First-principles data

| Compound | Case | Method | Remark | log10(R_Mo(110)/R_AlN) for uptake at 250 °C | log10(R_Mo(110)/R_AlN) for uptake at 400 °C | log10(R_Mo(110)/R_AlN) for uptake at 550 °C |
|---|---|---|---|---|---|---|
| adsorbate-free Mo(110) paired with AlN(0001) bearing one NH2 or NH3 on each surface Al atom in a 3:1 ratio | initial uptake of MoCl5 after the inhibitor ethanol (100 Pa; a full layer wherever it stays), under 10 Pa of precursor | transition-state theory on r2SCAN+rVV10 (no better than guessing on published processes) | this method missed its lab check on sticking probabilities; first steps on ideal surfaces, not a film's selectivity; this approach missed its lab check on selectivity; uptake on AlN may be too low; uptake on Mo(110) is rough | 3.2 | 3.6 | 3.8 |